Within one-shot HSE06 on r²SCAN+rVV10 orbitals and geometries, a free-standing (111) film of 5 cation layers cut from monoclinic (P21/c) Hf0.5Zr0.5O2 (Hf and Zr in alternate planes, with 2 × (O replaced by NH) on each face per 49 Å² cell) (remark: not checked against measurements; sensitive to the arrangement of H; the k-mesh can miss a band edge) is found to have a two-surface average ionization energy (IE) of 6.72 eV, a mean electron affinity of the two faces of 1.49 eV and a calculated VBM–CBM gap (counting any surface states) of 5.2 eV.